Computed values

When interstitial B at the core of the basal 90° Shockley partial dislocation with C core atoms in hexagonal SiC in P63mc, No. 186 (4H polytype, Burgers vector 1/3⟨1-100⟩, line along ⟨11-20⟩, glide plane (0001), core structure: glide set, with the single-period reconstruction, one defect per 12.3 Å of line) is calculated with HSE06 on r2SCAN geometries (remark: the same calculation in r2SCAN missed its lab check in Si; the clean core has a lower form, which was corrected for), the binding energy to the dislocation (positive = attractive) for a mid-gap Fermi level, charge state -1 at the core and +1 in the bulk is 4.77 eV, the dislocation binding energy of the defect with charge +1, positive if attractive is 4.71 eV and the dislocation binding energy of the defect with charge -1, positive if attractive is 6.86 eV.
We ran RPBE on P diffusion along the coincidence interface of Ir(111) with N-terminated TiN(111) (matched at 16:13 surface cells, rotated by 13.9°, TiN strained by 0.8% and 0.8%) (remark: the same calculation in r2SCAN missed its lab check; an idealized interface) and found that its Q ∥ [-101] (incl. any defect formation) is 1.45 eV, its Q ∥ [1-21] (incl. any defect formation) is 1.45 eV, its minimum activation energy over directions, referenced to bulk diffusion is -0.61 eV and its activation enthalpy of s·δ·D_gb relative to volume diffusion, lowest-energy direction is -3.06 eV.
We ran r2SCAN on a Zn atom (bonded to 3 O at 1.83 to 1.96 Å) in amorphous In-Ga-Zn oxide (In:Ga:Zn = 1:1:4) (defect-free, quenched sample 5) (remark: such values missed their lab check; a learned potential made the glass) and found that its C_Q (e²qQ/h) of ⁶⁷Zn is 56.5 MHz and its electric field gradient asymmetry parameter is 0.49.
When a Ti atom (in Cl3Ti; bonded to 3 Cl, and to 3 Pt of the surface) of the adsorbed product of the step TiCl4 → TiCl3* + Cl* on bare (111)-oriented platinum surface (coverage 0.94 per nm²) is calculated with r2SCAN ΔSCF on r2SCAN+rVV10 geometries (remark: its lab check passed, but had no case like this; the program warned about the relaxation's electronic state; its calibration, in a metal, may not carry over; the product may have lower forms; less sure for a transition metal in a compound), the Ti 2p3/2 binding energy (referenced to the Fermi level, calibrated to one measured line) is 455.50 eV.
When the reaction CH3CH(CH3)OH* → CH3C(CH3)OH* + H* on Rh(111) precovered with 6.0 Cl per nm² (1.01 nm² cell) is calculated with rev-vdW-DF2 (remark: this method missed its lab check on clean surfaces' barriers; the barrier may be too high, as the path starts above the reactants' lowest state; the barrier may be too low, as DFT didn't follow the whole path), the activation barrier relative to the adsorbed reactant is 1.02 eV.
We ran HISS on the nitrogen-vacancy–hydrogen complex near the interface of Al2O3-capped GaN(0001) (4.1 Å into the GaN from interface 1, the Ga face, (0001), of GaN against Al2O3) (remark: one site in one model; not checked against measurements) and found that its binding energy of H relative to a free H atom (positive if bound), charge state +1 before and after binding is 1.41 eV, its binding energy of H relative to a free H atom (positive if bound), charge state 0 before and after binding is 2.45 eV and its hydrogen binding energy referenced to the isolated atom in the n-type limit (Fermi energy at the CBM of GaN, positive if favorable) is 1.94 eV.
When Pd_Ge in rutile GeO2 (charge -1, spin 1/2, about C2h symmetry, nucleus: O with 3 Ge at 1.84 to 1.90 Å, 4.4 Å from the atom with the most spin, mean of 2 alike) is calculated with r2SCAN on HSE06 geometries, the C_Q(¹⁷O) is 7.41 MHz and the Voronoi atomic spin population ρ is 0.013 electrons.
We ran ωB97M-V/SMD//B3LYP-D4 with 12 explicit outer waters and a learned potential's vibrations on the aqueous conversion of [Fe(C4H2O4)(H2O)4]⁺ (octahedral, sextet, ligand bound by 2 carboxyl O) to [Fe(C4H3O4)(OH)(H2O)4]⁺ (octahedral, sextet, ligand bound by 1 carboxyl O, protonated at carboxyl O) (balanced by liquid water; ligand, in any protonation state: maleate) (remark: not checked against measurements; unsure by about 10 kJ/mol) and found that its ΔG° at 25 °C is 27.0 kJ mol⁻¹.
We ran RPBE on P on Si's site near Si on Ni's site in orthorhombic NiSi in Pnma, No. 62 (remark: not checked against measurements) and found that its ΔE_f relative to substitutional P on the Ni sublattice is -0.17 eV.
When a Nb adatom on Ir(100) is calculated with PBEsol (remark: the same calculation in r2SCAN+rVV10 missed its lab check on barriers), the surface migration energy by the hopping mechanism, easiest direction is 1.290 eV and the adatom–surface atom exchange barrier, E_ex is 1.427 eV.
We ran r2SCAN on a S_O-Nb_Hf pair in baddeleyite-type HfO2 (in its lowest form at each charge) (remark: not checked against measurements) and found that its lowest diagonal component of the elastic dipole tensor in its principal axes, for charge state +1 and a Fermi level at the valence band edge (positive if it swells the crystal) is -6.0 eV, its median eigenvalue of P_ij for q = +1 and E_F = E_v (positive = lattice expansion) is 2.3 eV and its maximum principal elastic dipole, charge +1, E_F − E_VBM = 0 (positive for expansion) is 17.3 eV.
When the reaction in which H2O2 oxidizes the Si-Si bond of the silicon model cluster SiF3-SiH2SiH3 in water (3 further explicit waters, etchant at 1 mol/L, multistep oxidation) is calculated with ωB97M-V/SMD//B3LYP-D4 (remark: this method missed its lab check), the ΔG‡ at 25 °C (maximum rise in G from the reactants or any prior minimum) is 58.5 kJ mol⁻¹, the log10(k_Eyring/s⁻¹) per bond at 25 °C with 1 mol/L etchant is 2.5 and the log k_2 (Eyring, per bond, k_2 in M⁻¹ s⁻¹, 25 °C, infinite dilution) is 2.5.
When H2O2* dissociation to OOH* + H* on O/Mo(110) with 10.7 O atoms/nm² (1.12 nm² cell) is calculated with RPBE//rev-vdW-DF2 (remark: the layer rearranges into a lower form than its reference; a bond is so stretched that an adsorbate may be little more than its pieces; a pose with a barely broken bond is lower; includes a transfer of charge that depends on the cell, and is probably overstated; an adsorbed state may be short-lived; the layer has a lower arrangement that the search missed; only an estimate, as no saddle converged), the activation energy of the reverse reaction from the separately adsorbed products is 2.07 eV.
We ran RPBE at r2SCAN's lattice on Al on Sn's site next to N on O's site in rutile SnO2 in P42/mnm (charge +4, C1 symmetry) (remark: the defect has a further local mode, which wasn't calculated) and found that its interatomic distance d_N–O from the defect N, averaged over 2 adjacent O atoms is 1.278 Å and its interatomic distance d_Al–O from the defect Al, averaged over 3 adjacent O atoms is 1.765 Å.
When inward diffusion of S at the Nb(110) surface (1.6 S atoms/nm², from its most stable site on the surface to that up to 2.15 Å deep) is calculated with r2SCAN+rVV10 + harmonic transition-state theory on rescaled rev-vdW-DF2 geometries and vibrations (remark: not checked against measurements), the log10 of the rate coefficient in 1/s at 200 °C is -16.3, the log10 of the rate coefficient in 1/s at 300 °C is -11.3 and the log10 of the rate coefficient in 1/s at 400 °C is -7.8.
When a recoil event initiated on the oxygen sublattice of InGaZnO4 (layered, Ga/Zn-ordered structure, axes b < a < c, bonded to 2 Ga and 2 Zn, 182-atom cell at 0 K, kicked about 3° off the line of one of its bonds, towards that neighbour, 3° from pointing at a bonded neighbour, 82° from the c axis, on a line that passes 0.1 Å from the Ga atom 1.9 Å ahead, one trajectory after a recoil of 35.7 eV) is calculated with r2SCAN molecular dynamics (remark: may be off, as a trajectory didn't conserve energy well), the excess potential energy over the defect-free crystal at t = 2.71 fs is 7.44 eV, the excess potential energy over the defect-free crystal at t = 3.82 fs is 18.65 eV, the excess potential energy over the defect-free crystal at t = 5.68 fs is 28.11 eV, the excess potential energy over the defect-free crystal at t = 8.64 fs is 3.43 eV, the excess potential energy over the defect-free crystal at t = 12.76 fs is 2.15 eV and the excess potential energy over the defect-free crystal at t = 18.51 fs is 6.84 eV.